r²SCANh predicts that CuGeAsTe [Pca21, orthorhombic] has a formation energy of -0.10 eV/atom.
HSE06 predicts that magnesium cadmium telluride (MgCd2Te3) [Cc, monoclinic] has a calculated band gap Eg of 2.15 eV.
r2SCAN predicts that the (110) surface of Ga2AsS [P4/mmm] has a vacuum work function of 4.41 eV.
r2SCAN gives the μ-Fe7Mo6 (0001) surface an E_surf of 2.86 J/m2.
r2SCAN gives CaSO4 [Cmcm, orthorhombic] a mass per unit volume of 2.73 g/cm³, an energy above the convex hull of competing phases of 40 meV per atom and a cohesive energy per atom of 5.09 eV/atom. When CaSO4 (Cmcm) is measured, the density is 2.963 g/cm³ (anhydrite, 299 K) and the cohesive energy is 2887.8 kJ/mol (298 K, standard enthalpy of atomisation).
the study of adsorption in HSE06 (starting from r²SCAN's structures) gives a (0001)-oriented surface of titanium gallium silicide (Ti6GaSi) [P-6m2, hexagonal] (remark: on one of two sides that nearly tie) a H adsorption energy (HSE06) of -1.49 eV, a S adsorption energy (HSE06) of -3.48 eV and a HSE06 adsorption energy of H relative to that of S of 2.00 eV.
r²SCAN+rVV10 predicts that a (001)-oriented surface of rubidium tungsten selenide (Rb2WSe4) [Pnma, orthorhombic] has an ionisation energy of 4.86 eV.
r²SCAN+U predicts that the neutral point defect V_{O} in NiZnP2O7 [P21/c, monoclinic] (O-rich) has a formation energy of 4.38 eV.
r2SCAN predicts that the (103) surface of YWN2 [Pnma] has an E_surf of 1.91 J/m2.
r²SCAN+rVV10 predicts that Rb4AuS [R-3m] has a mass per unit volume of 3.78 g/cm³, an energy above the convex hull of competing phases of 53 meV per atom, a cohesive energy per atom of 2.36 eV/atom and a N(EF) of 0.38 per eV per atom.
HSE06+D3 gives zirconium tin oxide (ZrSnO3) [R-3, rhombohedral] a high-frequency dielectric constant ε∞ of 4.48, a lowest optical phonon frequency ω_opt(Γ) of 92 cm^-1 and a highest phonon frequency at Γ with the non-analytical term correction of 695 cm^-1.
band alignment in G0W0 (on r²SCAN's bands) gives the PbCN2 (010) surface [Pnma, orthorhombic] an ionization energy (G0W0) of 6.11 eV and an electron affinity χ at the G_0W_0 level of 3.16 eV.
r2SCAN predicts that tantalum niobium nitride (TaNbN) [P4/nmm, tetragonal] has a mass per unit volume of 12.04 g/cm³, an energy above the convex hull of competing phases of 178 meV per atom, a cohesive energy per atom of 7.26 eV/atom and a N(EF) of 0.45 per eV per atom.
r²SCAN+rVV10 predicts that Hg2GeTe4 [I-42m, tetragonal] has a mean atomic volume of 34.0 Å^3/atom.
r2SCAN gives the Cu2C3S3 (110) surface [P-1, triclinic] a vacuum work function of 5.33 eV.
r²SCAN+rVV10 gives pyrochlore Zr2La2O7 a mass per unit volume of 6.06 g/cm³, an energy above the convex hull of competing phases of -59 meV per atom and a cohesive energy per atom of 7.52 eV/atom. Experiment gives it a density of 6.05 g/cm³ (pyrochlore, ceramic, theoretical X-ray density, XRD lattice constant).
r2SCAN gives chromium molybdenum oxide (CrMoO4) [Cmmm, orthorhombic] a bulk modulus B of 247 GPa.
the study of a defect (r²SCAN+rVV10, against HSE06's band edges) gives the point defect N_{i} in cadmium zinc tin antimonide (CdZnSn2Sb4) [I-4, tetragonal] a ΔHf of the defect at EF = E_VBM + Eg/2 in its most favorable growth limit of 3.49 eV and an energy to form the interstitial from its elemental reservoir at a mid-gap Fermi level of 2.46 eV.
r²SCAN+rVV10 predicts that the GeSi7 (110) surface [P-43m, cubic] has a semi-local DFT ionization potential (IP) of 5.24 eV and an electron affinity Eea calculated with a semilocal XC functional of 4.70 eV.
PBE0 predicts that strontium chromium hafnium oxide (SrCrHf7O16) [P1, triclinic] has a mean atomic volume of 12.5 Å^3/atom.
r2SCAN gives intermetallic NiAgIn4 [P4/nbm, tetragonal] a mass per unit volume of 8.51 g/cm³, an energy above the convex hull of competing phases of 65 meV per atom, a cohesive energy per atom of 2.91 eV/atom and a N(EF) of 0.44 per eV per atom.
r2SCAN predicts that a (10-12)-oriented surface of hafnium copper nitride (Hf2CuN) [P63/mmc, hexagonal] has a vacuum work function of 3.37 eV.
r²SCAN+U gives the Fe2O5Te (111) surface [P21/c, monoclinic] an E_surf of 0.71 J/m2.
HSE06 gives potassium tungsten oxide (K2WO4) [C2/m, monoclinic] a calculated smallest direct band-gap energy Eg,dir of 6.50 eV.
r2SCAN gives the AlHf2N MAX phase (10-11) surface a vacuum work function of 3.97 eV.
r2SCAN predicts that Y4Ag3In [R-3m] has a mass per unit volume of 6.70 g/cm³, an energy above the convex hull of competing phases of 7 meV per atom, a cohesive energy per atom of 3.84 eV/atom and a N(EF) of 0.72 per eV per atom.
G0W0@r²SCAN predicts that brookite TiO2 [Pbca, orthorhombic] has a calculated smallest direct gap from G0W0 with spin-orbit coupling of 3.91 eV and a calculated offset of the smallest direct gap above the band gap in G0W0 with SOC of 0.00 eV.
r2SCAN predicts that calcium gallium tantalum oxide (Ca7GaTa32O88) [P1, triclinic] (remark: the magnetic order is undecided) has a max. atomic moment of 0.19 μ_B and a μ0M of 0.01 T.
r2SCAN predicts that Mo5GeB2 [I4/mcm, tetragonal] has a formation energy of -0.32 eV/atom.
r2SCAN predicts that intermetallic Pt5Ag6 [C2/m, monoclinic] has a calculated band gap Eg of 0.00 eV.
r²SCAN+rVV10 gives Ca3MoO6 [P21/c] a mass per unit volume of 4.10 g/cm³, an energy above the convex hull of competing phases of 3 meV per atom and a cohesive energy per atom of 5.96 eV/atom.
r²SCAN+rVV10 gives the (20-1) surface of Mg2NbN3 [C2/c] an ionisation energy of 5.07 eV.